First-principles data

Formula  Space group  Method  Result
tetragonal Zn5Au4Ir  P4/mmm, no. 123  r²SCAN  bulk modulus B_0 148 GPa
triclinic MoTa2Ti3  P-1, no. 2  r²SCAN  molybdenum electric field gradient (V_zz) 2.44 ×10²¹ V/m²; quadrupole asymmetry parameter for molybdenum 0.16; Mo quadrupolar coupling constant C_Q (absolute value) 1.30 MHz; highest zero-field quadrupole resonance frequency of the Mo nuclei 0.387 MHz
Mg3CdO4  Pmmm  r²SCAN  modulus of rigidity (G) 98.0 GPa; elastic modulus (E) 244 GPa; Poisson's ratio 0.25; density ρ 4.98 g/cm3; incompressibility K 160 GPa; Ranganathan–Ostoja-Starzewski anisotropy index 0.15
orthorhombic Ga3AgCa  Cmcm, no. 63  r²SCAN  energy width ΔE of the hyperbolic window 0.00 eV; interband ε_2 averaged over 800–2500 nm 38
FrNi2Se3  R-3m  r²SCAN+rVV10 shifted to the HSE06 gap  refractive index at 589 nm (E ⊥ c) 3.95; n (E ∥ c, λ = 589 nm) 2.79
monoclinic Ga2ZnLa2  C2/m, no. 12  r²SCAN  log-log slope of magnetic moment versus volume 1.11; incompressibility K 56.2 GPa
monoclinic TaGaBaO5  C2/c, no. 15  r²SCAN shifted to the HSE06 gap  optical absorption edge at 1 μm⁻¹ (direct transitions only) 5.38 eV; calculated absorption onset relative to the band gap 0.34 eV; optical absorption edge at 10 μm⁻¹ (direct transitions only) 5.80 eV; α_dir(589 nm) 0.00 per μm; theoretical maximum power conversion efficiency of a 0.5 μm thick solar cell from direct absorption 0.0 %
tetragonal LaSrSe2  P4/mmm, no. 123  r²SCAN+rVV10  ΔH_f -2.29 eV per atom
tetragonal IrMn2Ti3  P4/mmm, no. 123  r²SCAN  bulk modulus B_0 174 GPa
monoclinic Pt8NiMn2  C2/m, no. 12  r²SCAN  average QTAIM charge of Mn 1.05 e; average QTAIM charge of Ni 0.54 e; average QTAIM charge of Pt -0.33 e
D019 Al3Ti  -  r²SCAN  plasma energy ħω_p 4.51 eV; rms Fermi velocity ⟨v_F²⟩^(1/2) 4.77 ×10⁵ m/s; ρ_0 × λ 12.2 ×10⁻¹⁶ Ω m²; min. plasma freq. 4.48 eV; largest intraband plasma frequency 4.58 eV; resistivity × MFP along the best axis 11.0 ×10⁻¹⁶ Ω m²
tetragonal Al8Mn4U  I4/mmm, no. 139  r²SCAN  calculated band gap 0.00 eV
tetragonal Ni9Cr2Sb  P4/mmm, no. 123  r²SCAN  Cr-3d N(E_F) per eV per Cr atom 1.13; Ni-3d N(E_F) per eV per Ni atom 0.78; Sb-5s N(E_F) per eV per Sb atom 0.025; Sb-5p N(E_F) per eV per Sb atom 0.29
rhombohedral YNa2KBr6  R3, no. 146  HSE06  calculated band gap 5.79 eV
triclinic TiHf7O16  P1, no. 1  r²SCAN  elastic modulus c11 351 GPa; elastic modulus c12 157 GPa; elastic modulus c13 86.9 GPa; elastic modulus c22 317 GPa; elastic modulus c23 56.6 GPa; elastic modulus c33 269 GPa
rhombohedral CrIn3Mg2S8  R-3m, no. 166  r²SCAN shifted to the HSE06 gap  calculated absorption onset relative to the band gap 0.33 eV; optical absorption edge at 10 μm⁻¹ (direct transitions only) 3.40 eV; α_dir(589 nm) 0.00 per μm; theoretical maximum power conversion efficiency of a 0.5 μm thick solar cell from direct absorption 5.5 %